DFT results

compound  symmetry  case  method  remark  result
OsIn₃  P4₂/mnm, No. 136  -  DFT (PBEsol)  -  median optical transition energy 2.759 eV
RhTaO₄  P2/c, No. 13  Pt(Rh), 1 in every 4 substituted  r2SCAN+rVV10  -  substitutional energy 2.11 eV
U₂N₂Te  I4/mmm, No. 139  S(N), 1 in every 10 substituted  HISS  -  cell spin magnetic moment 21 μ_B; largest on-site spin moment 1.638 μ_B
MgSn3Zn4O8  Pm  -  B3PW91  -  theoretical largest energy gap near the Fermi level 3.132 eV; theoretical E_LUMO − E_HOMO 3.132 eV
TiTaNbRu₃  P4mm, No. 99  Ta(Ru)⁰ (next to 4 Nb, 5 Ru and 4 Ta), cell size N_atoms = 24  TM  -  electronic density of states near the Fermi level (within about 0.4 eV) 0.676 states/eV per atom
Ti₃SnC  P4/mbm, No. 127  (100) surface plane, 11.8 Å thick film  OFR2  -  vacuum work function 2.88 eV
In₈Al  -  (100) thin film, ca. 10 Å thick  GAM  -  theoretical E_gap 0.00 eV
NaLiCO₃ (lithium sodium carbonate)  P6̄2m, No. 189  Cl(O) (5-fold site), 1 in every 18 substituted  DFT (PBEsol)  -  substitutional energy 3.85 eV
Au₂SbTe  R3̄m, No. 166  -  DFT (PBEsol)  -  bulk modulus B 97 GPa
Pd3Ag  Pm-3m  (111) surface, 6.8 Å film  vdW-DF-cx  -  vacuum work function 5.19 eV
IrCuZnGa  I-4m2  -  DFT (PBEsol)  without LO-TO splitting  maximum zone-center phonon frequency (no LO-TO splitting) 214 cm-1
TiAl₃ (titanium trialuminide)  I4/mmm, No. 139  Fe(Al) (site 2 of 5), with 8.33% iron  DFT (PBEsol)  -  lattice parameter along the a axis 3.840 Å; lattice parameter c 32.96 Å; average bond length at the dopant site (12 nearest neighbors) 2.707 Å; volume change per atom -2.060 %
Zr₂CoSi₂  C2/m, No. 12  -  hybrid DFT (HSE06)  -  theoretical E_gap 0.00 eV
Ba₃CaTe₄  P2/c, No. 13  -  hybrid DFT (HSE06)  -  theoretical largest energy gap near the Fermi level 2.300 eV; theoretical E_LUMO − E_HOMO 2.300 eV
HfTiAl2  P4/mmm  Zr substituting for Hf, 1 in 8  optB88-vdW  doubtful: it includes the strain energy of another functional's geometry  substitutional energy -0.19 eV
Ga₃Al₄P₇  R3, No. 146  P(Ga)⁰, cell size N_atoms = 28  hybrid DFT (HSE06)  -  avg. 1NN radial relaxation around the defect (+ outward, − inward) 0.035 Å; greatest distance moved by any host atom 0.306 Å
CoNi2InSb  P-6m2  -  optB88-vdW  -  E_form 0.08 eV atom⁻¹
GaAlPAs  P3m1, No. 156  (112̄0) surface plane, 3.9 Å thick film  DFT (PBEsol)  -  ionization potential 5.73 eV
Ba₂Na₂SeSF₂  Imma, No. 74  -  PBEsol+D3(BJ)  doubtful: it includes the strain energy of another functional's geometry  E_form -2.43 eV atom⁻¹
VRu₃Te₆  R3̄, No. 148  -  PET-OMat-S (machine-learned potential)  doubtful: the cell and its end members may not have kept one structure  E_mix (ref. Ru₂Te₃ and V₂Te₃, both R3̄) -47.66 meV per atom
wurtz-kesterite Li₂CoSnS₄  -  Na(Li) (site 2 of 2), 1 in every 8 substituted  hybrid DFT (HSE06)  -  substitutional energy 0.44 eV
Hf₁₀In₃Sb₃  P6̄2m, No. 189  -  DFT (r2SCAN)  -  lattice parameter along the a axis 8.398 Å; lattice parameter c 5.698 Å
LaMoO₄  C2/c, No. 15  -  DFT (r2SCAN)  -  total magnetic moment per atom 0.17 μB per atom
RuIrPd  P3m1, No. 156  V(Ir)⁰ (site 1 of 2), relative to the pure elements, supercell of 54 atoms  PET-OMat-S (machine-learned potential)  -  defect formation energy 2.10 eV